Simulation summary

EAM (force field) predicts that rhombohedral Fe₇Co [R-3m] has an arithmetic mean of the Voigt and Reuss shear moduli of 78.27 GPa, a Hill-averaged Young's modulus of 204.4 GPa, an elastic stiffness constant C11 of 309.5 GPa, an elastic stiffness constant C12 of 121.7 GPa, an elastic stiffness constant C13 of 94.39 GPa and an elastic stiffness constant C33 of 336.4 GPa.